Relaxed structures from a DFT study of S on C's site next to a vacancy of C in SiC (P63mc)

They can include metastable forms and reference structures, such as a clean host or a free molecule. Learned potentials proposed many of the starting structures, and made any amorphous part.

A periodic cell (C198SSi200, charge +1, net moment 1 μB), relaxed in DD-r2SCAN (15.1% exact exchange):
399
Lattice="15.3472 0 0 -7.6736 13.291 0 0 0 20.0951" pbc="T T T"
Si 6.098 5.299 0.007
Si 4.568 7.948 0.007
Si 7.655 7.964 0.003
C 1.629 2.727 1.828
C 0.106 5.364 1.828
C 0.024 0.029 1.88
C 9.219 0.006 1.883
C 12.293 0.014 1.882
C 4.627 2.629 1.879
C -1.495 2.681 1.88
C 7.684 2.658 1.884
C 10.763 2.665 1.882
Si 2.013 4.707 1.943
C -3.033 5.324 1.88
C 6.088 5.305 1.898
C 9.205 5.316 1.884
C 4.568 7.937 1.898
C -1.539 7.985 1.878
C 1.521 8.01 1.879
C 7.656 7.965 1.891
C 10.737 7.973 1.883
C -3.071 10.632 1.88
C -0.001 10.644 1.882
C 3.074 10.643 1.884
C 6.137 10.63 1.884
C 9.204 10.629 1.883
C -4.597 13.283 1.878
C -1.526 13.285 1.882
Si 0.066 1.835 2.482
Si 3.087 1.768 2.483
Si 6.16 1.761 2.509
Si 9.225 1.778 2.509
Si 12.307 1.789 2.506
Si 7.664 4.424 2.515
Si 10.762 4.435 2.505
Si -1.448 4.456 2.482
Si -3.066 7.096 2.504
Si 0.005 7.106 2.483
Si 6.119 7.077 2.521
Si 9.202 7.088 2.511
Si -4.605 9.746 2.508
Si 4.594 9.742 2.515
Si 7.67 9.742 2.511
Si -1.534 9.755 2.505
Si 1.535 9.771 2.509
Si -6.131 12.404 2.504
Si -3.062 12.402 2.505
Si 0.009 12.411 2.509
Si 3.082 12.417 2.509
Si 6.152 12.42 2.505
Si 4.571 4.374 2.571
Si 3.003 7.088 2.571
S 1.56 4.445 4.326
C 3.099 1.748 4.4
C 0.01 1.763 4.394
C 6.15 1.772 4.404
C 9.221 1.777 4.401
C 12.296 1.783 4.399
C -1.538 4.444 4.394
C 7.69 4.43 4.405
C 10.747 4.434 4.398
C -3.068 7.098 4.4
C -0.007 7.127 4.4
C 6.141 7.09 4.415
C 9.211 7.091 4.404
C -4.6 9.749 4.401
C 7.677 9.748 4.404
C -1.532 9.763 4.399
C 1.54 9.757 4.404
C 4.612 9.762 4.405
C -6.13 12.402 4.4
C -3.055 12.4 4.399
C 0.01 12.411 4.402
C 3.079 12.414 4.401
C 6.144 12.407 4.398
C 4.651 4.422 4.457
C 3.085 7.134 4.457
Si 9.218 0.006 5.023
Si 12.286 0.007 5.021
Si -1.525 2.664 5.025
Si 7.687 2.658 5.027
Si 10.753 2.662 5.021
Si 6.188 5.323 5.047
Si 9.218 5.321 5.024
Si 12.259 5.328 5.018
Si -4.605 7.981 5.024
Si -1.552 8.01 5.025
Si 4.634 8.014 5.047
Si 7.681 7.98 5.028
Si -6.134 10.63 5.024
Si -3.067 10.635 5.023
Si 0.004 10.644 5.025
Si 3.075 10.645 5.027
Si 6.148 10.64 5.024
Si -4.583 13.259 5.025
Si -1.523 13.29 5.025
Si 7.674 13.269 5.018
Si 1.556 2.437 5.11
Si 4.628 2.641 5.052
Si -0.182 5.446 5.11
Si 3.279 5.438 5.144
Si 1.532 8.004 5.052
C 0.007 0.002 6.906
C 6.145 0.001 6.908
C 9.215 0.004 6.907
C 12.285 0.006 6.905
C 1.547 2.647 6.938
C -1.526 2.664 6.904
C 4.615 2.653 6.924
C 7.682 2.66 6.909
C 10.751 2.662 6.905
C -3.065 5.322 6.905
C -0.004 5.333 6.938
C 6.154 5.323 6.926
C 9.216 5.319 6.908
C -4.601 7.978 6.908
C -1.535 7.983 6.91
C 1.535 7.987 6.924
C 4.617 7.985 6.926
C 7.68 7.979 6.913
C -6.135 10.634 6.908
C -3.065 10.636 6.907
C 0.004 10.638 6.908
C 3.075 10.639 6.909
C 6.145 10.638 6.908
C -4.597 13.287 6.91
C 3.094 5.331 6.962
Si 4.613 0.878 7.548
Si 7.681 0.888 7.539
Si 10.749 0.89 7.537
Si 13.817 0.886 7.538
Si -0.004 3.542 7.547
Si 6.154 3.546 7.549
Si 9.216 3.547 7.539
Si 12.28 3.549 7.538
Si 7.689 6.209 7.549
Si 10.744 6.208 7.54
Si -3.071 8.868 7.542
Si -0.003 8.873 7.548
Si 3.078 8.873 7.549
Si 6.152 8.871 7.549
Si 9.213 8.864 7.541
Si -4.599 11.514 7.542
Si -1.531 11.521 7.539
Si 1.539 11.525 7.539
Si 4.61 11.525 7.539
Si 7.678 11.518 7.54
Si 1.542 0.861 7.566
Si 3.092 3.538 7.56
Si -1.553 6.222 7.566
Si 1.54 6.226 7.56
Si 4.64 6.223 7.582
C 1.539 0.882 9.439
C 4.607 0.885 9.431
C 7.677 0.888 9.427
C 10.747 0.889 9.425
C 13.817 0.888 9.424
C 0.005 3.547 9.426
C 3.074 3.546 9.435
C 6.144 3.547 9.433
C 9.213 3.547 9.426
C 12.282 3.548 9.424
C -1.537 6.209 9.439
C 1.538 6.207 9.435
C 7.681 6.206 9.434
C 10.745 6.205 9.427
C -3.069 8.863 9.428
C 0 8.865 9.431
C 3.074 8.865 9.433
C 6.145 8.866 9.434
C 9.211 8.863 9.429
C -4.602 11.518 9.428
C -1.533 11.52 9.426
C 1.538 11.522 9.427
C 4.609 11.522 9.426
C 7.677 11.52 9.427
C 4.615 6.209 9.45
Si 9.212 0.003 10.049
Si 12.28 0.002 10.049
Si -1.534 2.659 10.048
Si 10.746 2.66 10.049
Si 6.144 -0.001 10.05
Si 1.538 2.657 10.054
Si 4.612 2.656 10.055
Si 7.68 2.659 10.051
Si 0 5.32 10.054
Si 3.075 5.32 10.058
Si 6.15 5.318 10.061
Si 9.213 5.318 10.054
Si 12.275 5.318 10.054
Si -4.603 7.977 10.052
Si -1.536 7.983 10.056
Si 1.537 7.983 10.055
Si 4.611 7.984 10.061
Si 7.679 7.978 10.057
Si -6.137 10.633 10.052
Si -3.067 10.634 10.051
Si 0.002 10.638 10.05
Si 3.073 10.639 10.051
Si 6.142 10.637 10.054
Si -4.598 13.286 10.056
Si 7.673 13.288 10.054
C 6.141 -0.001 11.93
C 9.21 0.002 11.93
C 12.279 0.001 11.93
C -1.535 2.658 11.926
C 1.534 2.657 11.929
C 4.607 2.657 11.931
C 7.677 2.66 11.931
C 10.744 2.659 11.93
C -0.002 5.317 11.929
C 3.07 5.317 11.932
C 6.142 5.317 11.937
C 9.209 5.317 11.935
C 12.275 5.317 11.932
C -4.605 7.975 11.933
C -1.537 7.978 11.933
C 1.535 7.978 11.931
C 4.606 7.978 11.937
C 7.674 7.975 11.937
C -6.139 10.632 11.933
C -3.069 10.633 11.932
C 0 10.636 11.93
C 3.072 10.636 11.931
C 6.139 10.633 11.935
C -4.603 13.288 11.933
C 7.673 13.289 11.932
Si -0.003 1.77 12.556
Si 3.071 1.77 12.557
Si 6.144 1.77 12.557
Si 9.21 1.773 12.561
Si 12.277 1.772 12.559
Si -1.539 4.429 12.556
Si 1.533 4.43 12.555
Si 4.607 4.43 12.559
Si 7.675 4.43 12.566
Si 10.741 4.43 12.563
Si -3.072 7.09 12.562
Si -0.002 7.091 12.557
Si 3.07 7.092 12.559
Si 6.14 7.089 12.567
Si 9.208 7.089 12.565
Si -4.605 9.747 12.563
Si -1.535 9.75 12.561
Si 4.604 9.749 12.566
Si 7.673 9.747 12.565
Si 1.535 9.753 12.557
Si -6.139 12.403 12.562
Si -3.067 12.404 12.561
Si 0.002 12.407 12.56
Si 3.071 12.407 12.561
Si 6.137 12.404 12.563
C -0.007 1.767 14.439
C 3.069 1.768 14.44
C 6.144 1.768 14.44
C 9.208 1.772 14.449
C 12.275 1.771 14.447
C -1.543 4.427 14.439
C 1.529 4.427 14.437
C 4.603 4.428 14.442
C -3.074 7.088 14.449
C -0.004 7.09 14.44
C 3.066 7.089 14.442
C -1.536 9.749 14.448
C 1.533 9.754 14.44
C -6.141 12.402 14.449
C -3.069 12.403 14.448
C 0.001 12.406 14.447
C 3.069 12.406 14.449
C 7.669 4.43 14.454
C 10.737 4.43 14.45
C 6.135 7.087 14.455
C 9.204 7.088 14.454
C -4.606 9.746 14.451
C 4.601 9.744 14.454
C 7.67 9.744 14.454
C 6.135 12.401 14.45
Si 9.208 0 15.07
Si 12.276 -0.001 15.071
Si 1.527 2.652 15.051
Si 4.61 2.651 15.052
Si 7.673 2.656 15.07
Si 10.741 2.658 15.071
Si 13.808 2.656 15.064
Si -0.009 5.314 15.051
Si 3.065 5.314 15.053
Si 6.132 5.314 15.074
Si 9.203 5.316 15.075
Si 12.272 5.315 15.067
Si -1.538 7.976 15.065
Si 1.531 7.984 15.052
Si 4.598 7.97 15.074
Si 7.669 7.972 15.077
Si 10.739 7.974 15.072
Si -3.071 10.632 15.07
Si -0.001 10.635 15.067
Si 3.067 10.634 15.07
Si 6.135 10.629 15.075
Si 9.205 10.63 15.072
Si -4.605 13.288 15.065
Si -1.534 13.289 15.067
Si 7.669 13.287 15.067
C 1.524 2.645 16.923
C 4.615 2.645 16.923
C 13.809 2.656 16.947
C -0.017 5.314 16.923
C 3.054 5.308 16.928
C 12.268 5.315 16.949
C -1.541 7.977 16.947
C 1.528 7.991 16.923
C -4.605 13.285 16.947
C 7.667 13.283 16.949
C 9.208 0 16.954
C 12.276 -0.001 16.955
C 7.672 2.655 16.954
C 10.741 2.658 16.955
C 6.123 5.312 16.961
C 9.198 5.315 16.96
C 4.593 7.964 16.962
C 7.663 7.969 16.962
C 10.736 7.973 16.956
C -3.073 10.631 16.953
C -0.003 10.635 16.951
C 3.066 10.634 16.954
C 6.132 10.625 16.96
C 9.202 10.628 16.956
C -1.534 13.288 16.951
Si 3.071 3.517 17.518
Si 1.511 6.218 17.518
Si 1.53 0.876 17.565
Si 4.604 0.88 17.572
Si 7.672 0.884 17.581
Si 10.742 0.886 17.582
Si 13.811 0.886 17.578
Si 0 3.544 17.56
Si 6.134 3.537 17.576
Si 9.206 3.542 17.583
Si 12.277 3.544 17.578
Si -1.546 6.204 17.565
Si 4.577 6.187 17.586
Si 7.658 6.196 17.59
Si 10.734 6.2 17.583
Si -3.076 8.86 17.579
Si -0.005 8.863 17.572
Si 3.061 8.861 17.576
Si 6.126 8.851 17.59
Si 9.199 8.856 17.585
Si -4.609 11.514 17.579
Si -1.538 11.518 17.579
Si 1.532 11.52 17.581
Si 4.6 11.518 17.583
Si 7.667 11.513 17.583
C 3.077 3.479 19.367
C 1.482 6.242 19.367
C 1.531 0.866 19.452
C 4.606 0.875 19.466
C 7.674 0.884 19.473
C 10.745 0.888 19.473
C 13.816 0.89 19.471
C 6.135 3.534 19.47
C 9.208 3.542 19.474
C 12.283 3.546 19.471
C 0.012 3.551 19.451
C -1.555 6.21 19.452
C 4.539 6.165 19.504
C 7.643 6.191 19.485
C 10.73 6.199 19.475
C 6.113 8.841 19.485
C -3.08 8.86 19.47
C -0.009 8.868 19.466
C 3.059 8.863 19.47
C 9.193 8.852 19.477
C -4.61 11.511 19.47
C -1.538 11.517 19.47
C 1.533 11.521 19.473
C 4.601 11.52 19.474
C 7.664 11.51 19.475
Si 1.553 2.64 20.044
Si 2.934 5.238 19.975
Si -0.007 5.342 20.043
Si 9.211 0.002 20.091
Si 12.282 0.005 20.09
Si 4.602 2.648 20.07
Si -1.519 2.668 20.081
Si 7.674 2.655 20.091
Si 10.749 2.66 20.09
Si -3.072 5.32 20.085
Si 9.194 5.313 20.093
Si -1.543 7.978 20.083
Si 1.524 7.978 20.07
Si 10.733 7.972 20.091
Si -3.074 10.631 20.088
Si -0.003 10.637 20.089
Si 3.067 10.635 20.091
Si 6.128 10.623 20.093
Si 9.201 10.626 20.091
Si -7.672 13.287 20.085
Si -4.606 13.283 20.083
Si -1.533 13.287 20.089

A periodic cell (C198SSi200), relaxed in DD-r2SCAN (15.1% exact exchange):
399
Lattice="15.3472 0 0 -7.6736 13.291 0 0 0 20.0951" pbc="T T T"
Si 12.277 0.003 -0.001
Si 10.744 2.661 -0.001
Si -3.069 5.318 0.002
Si 9.209 5.319 0.001
Si -4.604 7.976 0.004
Si -1.536 7.975 0.003
Si 1.534 7.974 0.001
Si 4.603 7.975 0
Si 7.674 7.976 0.001
Si -0.001 10.633 0
Si 3.069 10.634 0.002
Si 6.137 10.634 0
C -0.005 0.008 1.874
C 3.068 0.009 1.871
C 6.142 0.007 1.874
C 9.211 0.007 1.88
C 12.276 0.006 1.882
C -1.537 2.666 1.881
C 1.528 2.669 1.868
C 4.608 2.67 1.867
C 7.677 2.667 1.878
C 10.743 2.666 1.884
C -3.071 5.324 1.886
C -0.003 5.323 1.882
C 3.067 5.323 1.876
C 6.142 5.325 1.879
C 9.209 5.324 1.886
C -4.605 7.983 1.888
C -1.537 7.981 1.888
C 1.532 7.979 1.885
C 4.603 7.979 1.883
C 7.674 7.981 1.885
C -6.14 10.637 1.878
C -3.071 10.637 1.879
C -0.002 10.636 1.883
C 3.067 10.637 1.884
C 6.136 10.637 1.882
Si -0.002 1.779 2.504
Si 3.066 1.791 2.48
Si 6.142 1.782 2.494
Si 9.21 1.779 2.509
Si 12.278 1.778 2.511
Si -1.537 4.437 2.512
Si 1.531 4.439 2.505
Si 4.605 4.445 2.495
Si 7.675 4.439 2.509
Si 10.743 4.438 2.514
Si -3.072 7.097 2.518
Si -0.004 7.095 2.515
Si 3.067 7.095 2.509
Si 6.14 7.098 2.511
Si 9.209 7.098 2.516
Si -4.606 9.757 2.515
Si -1.539 9.754 2.515
Si 1.533 9.751 2.511
Si 4.602 9.752 2.511
Si 7.672 9.754 2.511
Si -6.146 12.411 2.492
Si -3.068 12.411 2.492
Si 0.005 12.409 2.5
Si 3.07 12.41 2.51
Si 6.136 12.41 2.507
C -0.002 1.782 4.394
C 3.068 1.808 4.355
C 6.143 1.786 4.386
C 9.21 1.781 4.401
C 12.277 1.78 4.401
C -1.538 4.441 4.403
C 1.53 4.445 4.397
C 7.676 4.443 4.402
C 10.743 4.441 4.404
C 4.607 4.459 4.383
C -3.074 7.103 4.409
C -0.008 7.101 4.407
C 3.066 7.099 4.399
C 6.141 7.104 4.402
C 9.209 7.104 4.407
C -4.607 9.766 4.407
C -1.542 9.763 4.408
C 1.532 9.753 4.401
C 4.6 9.753 4.399
C 7.671 9.761 4.399
C -6.15 12.417 4.372
C -3.067 12.421 4.376
C 0.011 12.409 4.387
C 3.07 12.411 4.4
C 6.133 12.411 4.393
Si 3.056 0.028 4.938
Si 6.154 0.002 4.976
Si 9.214 0.007 5.017
Si 12.278 0.006 5.021
Si 15.34 0.006 5.012
Si -1.536 2.667 5.021
Si 1.532 2.671 5.01
Si 4.604 2.692 4.967
Si 7.678 2.671 5.015
Si 10.745 2.669 5.022
Si -3.071 5.33 5.027
Si -0.006 5.328 5.024
Si 3.065 5.33 5.014
Si 6.143 5.336 5.016
Si 9.211 5.332 5.025
Si -4.606 7.996 5.034
Si -1.543 7.992 5.032
Si 1.53 7.983 5.023
Si 4.602 7.985 5.021
Si 7.676 7.994 5.027
Si -0.001 10.639 5.021
Si 3.067 10.638 5.021
Si 6.134 10.641 5.02
Si -6.143 10.655 5.025
Si -3.079 10.659 5.034
C 3.056 0.072 6.776
C 6.16 0.007 6.868
C 9.212 0.007 6.905
C 12.276 0.006 6.905
C 15.337 0.002 6.887
C -1.537 2.667 6.904
C 1.532 2.671 6.897
C 4.613 2.703 6.86
C 7.68 2.673 6.907
C 10.745 2.67 6.908
C -3.073 5.334 6.91
C -0.007 5.329 6.91
C 3.069 5.327 6.901
C 6.145 5.338 6.904
C 9.212 5.336 6.91
C -4.607 8.007 6.92
C -1.548 8.001 6.92
C 1.53 7.983 6.907
C 4.6 7.982 6.906
C 7.678 8.001 6.913
C 0 10.645 6.906
C 3.064 10.637 6.905
C 6.124 10.638 6.901
C -6.149 10.671 6.903
C -3.084 10.682 6.927
Si 4.606 0.912 7.258
Si 1.525 0.887 7.522
Si 7.688 0.899 7.523
Si 10.75 0.896 7.534
Si 13.814 0.891 7.533
Si -0.001 3.549 7.534
Si 3.062 3.556 7.515
Si 6.151 3.571 7.517
Si 9.218 3.564 7.535
Si 12.281 3.559 7.536
Si -1.541 6.223 7.541
Si 1.529 6.21 7.532
Si 4.603 6.214 7.532
Si 7.682 6.23 7.535
Si 10.745 6.232 7.542
Si -0.003 8.87 7.538
Si 3.065 8.866 7.536
Si 6.133 8.872 7.538
Si 9.211 8.911 7.548
Si -1.532 11.526 7.54
Si 1.537 11.524 7.537
Si 4.596 11.523 7.537
Si 7.653 11.525 7.543
Si -4.635 11.648 7.531
Si -3.083 8.912 7.558
C 1.551 0.77 9.38
S 4.556 0.83 9.415
C 7.725 0.902 9.423
C 10.759 0.898 9.425
C 13.804 0.888 9.423
C 0.021 3.519 9.422
C 3.064 3.549 9.413
C 6.166 3.579 9.417
C 9.22 3.564 9.426
C 12.284 3.56 9.426
C -1.535 6.218 9.431
C 1.53 6.202 9.423
C 4.6 6.2 9.425
C 7.687 6.232 9.427
C 10.748 6.238 9.433
C -3.084 8.94 9.448
C 0.007 8.855 9.43
C 3.064 8.857 9.428
C 6.122 8.856 9.43
C 9.211 8.918 9.441
C -1.459 11.507 9.435
C 1.547 11.52 9.43
C 4.573 11.519 9.428
C 7.564 11.504 9.425
Si -4.79 12.391 9.871
Si 12.284 -0.001 10.047
Si 1.558 2.554 10.028
Si -1.529 2.654 10.042
Si 10.756 2.67 10.048
Si -3.068 5.333 10.05
Si 0.003 5.302 10.045
Si 3.054 5.327 10.045
Si 6.156 5.357 10.05
Si 7.67 13.274 10.028
Si 9.256 -0.001 10.052
Si 7.698 2.676 10.054
Si 4.616 2.869 10.113
Si 9.22 5.341 10.051
Si -4.605 8.024 10.06
Si -1.545 8.004 10.058
Si 1.534 7.967 10.051
Si 4.597 7.972 10.051
Si 7.675 8.007 10.057
Si 0.038 10.608 10.06
Si 3.066 10.628 10.053
Si 6.088 10.624 10.055
Si -3.05 10.745 10.15
Si 9.087 10.684 10.146
Si -1.316 13.191 10.125
C -1.53 2.648 11.928
C 1.545 2.615 11.91
C 4.609 2.646 11.939
C 7.682 2.656 11.931
C 10.749 2.657 11.931
C -3.066 5.314 11.934
C 0.007 5.296 11.928
C 3.069 5.3 11.928
C 6.137 5.307 11.933
C 9.211 5.317 11.934
C -4.604 7.974 11.943
C -1.526 7.962 11.941
C 1.536 7.961 11.935
C 4.598 7.962 11.937
C 7.663 7.962 11.942
C 0.013 10.618 11.946
C 3.067 10.623 11.938
C 6.121 10.616 11.944
C -4.605 13.173 11.895
C 1.545 13.285 11.936
C 4.607 13.284 11.932
C 7.675 13.267 11.926
C -3.03 10.595 12.017
C 9.155 10.582 12.022
C -1.512 13.272 11.957
Si 0.003 1.744 12.548
Si 3.061 1.675 12.498
Si 1.54 4.394 12.546
Si 6.156 1.764 12.564
Si 9.22 1.768 12.563
Si 12.284 1.765 12.558
Si -1.532 4.418 12.557
Si 4.601 4.428 12.578
Si 7.679 4.431 12.563
Si 10.748 4.43 12.562
Si -3.068 7.086 12.566
Si 0.004 7.069 12.56
Si 3.066 7.075 12.564
Si 6.134 7.08 12.567
Si 9.207 7.09 12.567
Si -4.611 9.737 12.587
Si -1.515 9.721 12.598
Si 1.542 9.732 12.572
Si 4.596 9.736 12.571
Si 7.643 9.72 12.605
Si -6.137 12.373 12.576
Si -3.082 12.371 12.579
Si 0.027 12.383 12.591
Si 3.08 12.395 12.566
Si 6.142 12.392 12.561
C 3.074 1.743 14.417
C 0 1.758 14.442
C 6.145 1.762 14.447
C 12.279 1.765 14.449
C -1.534 4.422 14.448
C 1.538 4.411 14.439
C 9.212 1.766 14.451
C 4.604 4.419 14.455
C 7.675 4.425 14.451
C 10.744 4.426 14.451
C -3.068 7.083 14.457
C 0.004 7.074 14.451
C 3.068 7.075 14.452
C 6.135 7.077 14.456
C 9.206 7.085 14.458
C -4.605 9.739 14.473
C -1.517 9.729 14.481
C 1.539 9.735 14.46
C 4.598 9.735 14.46
C 7.653 9.728 14.486
C -6.147 12.391 14.47
C -3.057 12.394 14.469
C 0.01 12.393 14.468
C 3.072 12.396 14.455
C 6.137 12.394 14.454
Si 1.542 2.636 15.052
Si 4.598 2.638 15.057
Si 13.816 2.649 15.066
Si 7.677 2.652 15.071
Si 10.747 2.654 15.071
Si -3.066 5.311 15.072
Si 0.004 5.301 15.066
Si 3.065 5.303 15.07
Si 6.139 5.308 15.075
Si 9.21 5.313 15.074
Si -1.528 7.96 15.083
Si 1.535 7.962 15.075
Si 4.601 7.965 15.076
Si 7.667 7.963 15.087
Si 10.744 7.969 15.081
Si -3.062 10.621 15.082
Si 0.008 10.619 15.089
Si 3.07 10.624 15.079
Si 6.13 10.624 15.086
Si 9.199 10.622 15.082
Si -4.604 13.274 15.068
Si -1.531 13.28 15.079
Si 1.542 13.285 15.079
Si 4.607 13.284 15.073
Si 7.673 13.279 15.074
C 1.538 2.649 16.942
C 4.603 2.65 16.944
C 7.676 2.654 16.953
C 10.745 2.656 16.955
C 13.813 2.653 16.951
C -3.068 5.312 16.956
C 0.002 5.309 16.951
C 3.068 5.31 16.952
C 6.139 5.311 16.956
C 9.209 5.313 16.957
C -1.532 7.965 16.964
C 1.535 7.969 16.958
C 4.603 7.969 16.959
C 7.672 7.966 16.967
C 10.743 7.968 16.963
C -3.067 10.626 16.964
C 0.005 10.628 16.968
C 3.069 10.629 16.962
C 6.133 10.63 16.967
C 9.205 10.625 16.965
C -4.603 13.284 16.955
C -1.53 13.288 16.96
C 1.538 13.289 16.96
C 4.604 13.288 16.957
C 7.67 13.287 16.958
Si 1.535 0.88 17.578
Si 4.604 0.88 17.579
Si 7.676 0.884 17.584
Si 10.746 0.885 17.585
Si 13.812 0.883 17.583
Si 0.002 3.538 17.575
Si 3.069 3.537 17.574
Si 6.138 3.539 17.577
Si 9.21 3.542 17.583
Si 12.28 3.541 17.582
Si -1.533 6.195 17.586
Si 1.534 6.197 17.582
Si 4.603 6.197 17.582
Si 7.674 6.197 17.588
Si 10.745 6.199 17.587
Si -3.068 8.855 17.589
Si 0.001 8.855 17.589
Si 3.069 8.857 17.587
Si 6.137 8.856 17.589
Si 9.208 8.855 17.59
Si -4.605 11.513 17.584
Si -1.533 11.515 17.588
Si 1.537 11.517 17.59
Si 4.602 11.517 17.59
Si 7.672 11.515 17.587
C 1.533 0.887 19.467
C 4.605 0.887 19.468
C 7.676 0.889 19.472
C 10.744 0.889 19.474
C 13.81 0.889 19.472
C -0.002 3.546 19.465
C 3.069 3.544 19.464
C 6.141 3.546 19.466
C 9.21 3.547 19.473
C 12.278 3.546 19.473
C -1.535 6.202 19.476
C 1.533 6.203 19.472
C 4.604 6.202 19.472
C 7.675 6.202 19.476
C 10.744 6.203 19.477
C -3.069 8.859 19.477
C 0 8.86 19.478
C 3.068 8.861 19.476
C 6.138 8.86 19.477
C 9.208 8.859 19.477
C -4.605 11.519 19.473
C -1.534 11.52 19.475
C 1.535 11.521 19.478
C 4.602 11.521 19.478
C 7.672 11.519 19.475
Si -0.003 0.003 20.088
Si 3.068 0.002 20.084
Si 6.141 0.003 20.087
Si 9.21 0.003 20.093
Si -1.535 2.661 20.091
Si 1.531 2.661 20.082
Si 4.606 2.661 20.081
Si 7.676 2.662 20.089
Si -0.001 5.317 20.093
Si 3.068 5.317 20.088
Si 6.14 5.318 20.09
Si -6.14 10.633 20.092
Si -3.07 10.633 20.092
